Computed values

| compound | system | theory | remark | result |
|---|---|---|---|---|
| SiO2 on Si(001), model 3 | Si dangling bond (backed by three Si, a centre of the Pb family) with P in place of the Si near the interface, 0.9 Å from interface 1 on the Si side | HISS | one site in one model; shallow levels aren't counted | stable charge state throughout the Si band gap 0.00 e |
| isolated system of one neutral vanadium atom and one neutral tellurium atom | state: lowest found, ratio: interaction energy / unscreened nuclear repulsion energy | scalar-relativistic r2SCAN | not checked against measurements | screening function Φ(R = 0.7 Å) 0.0254; screening function Φ(R = 0.8 Å) 0.0182; screening function Φ(R = 0.9 Å) 0.0135 |
| an isolated pair of neutral Cr and Tc atoms | lowest electronic state found, head-on collision, by centre-of-mass energy | scalar-relativistic PBE0 | not checked against measurements | distance of closest approach r_0 at E = 1000 eV 0.592 Å; distance of closest approach r_0 at E = 3000 eV 0.4103 Å |
| single Mo adatom on a coherently strained Pt bilayer on a substrate of Ru(0001) | - | r2SCAN+rVV10 | this method missed its lab check on metal adatoms; the adatom is metastable, as it's lower once it enters or rearranges the surface; functionals disagree on its spin; the added element's arrangement is assumed | adatom binding energy relative to the free atom (negative = bound) -4.128 eV |